Simulation summary

Crystal & Case & Functional & Remark & Zr 3d5/2 binding energy (referenced to the vacuum level of the adsorbate-free surface, calibrated to one measured line) [eV] \\
\hline
bare m-ZrO$_2$($\bar{1}$11) surface & surface Zr atom (bonded to 6 O, and to Br of the adsorbate; 0.8 Å below the adsorbate-free surface's top heavy atom) beside reacted Br2 (split into Br (on Zr) and Br (on O and Zr)), 0.75 nm⁻² coverage & PBEsol ΔSCF on r²SCAN+rVV10 geometries & its lab check passed, but had no case like this; its calibration, in a metal, may not carry over; other products may be lower; less sure for a transition metal in a compound & 186.34 \\
hydroxyl-terminated hexagonal La$_2$O$_3$(0001) with a surface OH density of 10.0 nm⁻² & Zr atom (in C6H16N2Zr; bonded to 2 N, and to 3 O of the surface) of the adsorbed product of the step O-H* + O-Zr(NEtMe)3* → (O)2Zr(NEtMe)2* + HNEtMe (earlier: Zr(NEtMe)4 binds at O-H and loses NEtMe as HNEtMe), 0.83 nm⁻² coverage & r²SCAN ΔSCF on r²SCAN+rVV10 geometries & its lab check passed, but had no case like this; one of several forms of this termination; the surface is metastable, as it has a lower form; its calibration, in a metal, may not carry over; the product may have lower forms; a little less sure, as it converged slowly; less sure for a transition metal in a compound & 183.70 \\